1. CsSc3Sb2Te2 (space group R-3m, #166): r²SCAN+rVV10 mass density 5.31 g cm⁻³, cohesion energy 4.30 eV/atom, total DOS at the Fermi energy 0.124 per eV per atom
2. Sm2Zr2O5SeS (space group I4mm): r2SCAN mass density 5.81 g cm⁻³, E_hull (compound itself excluded from the hull) 12 meV per atom
3. Ta4Co5Sb5 (space group I-4, #82): r2SCAN mass density 10.66 g cm⁻³, E_hull (compound itself excluded from the hull) -132 meV per atom, cohesion energy 5.18 eV/atom
4. La2MgNiO6 (space group C2/m, #12): r²SCAN+U mass density 6.65 g cm⁻³, E_hull (compound itself excluded from the hull) -9 meV per atom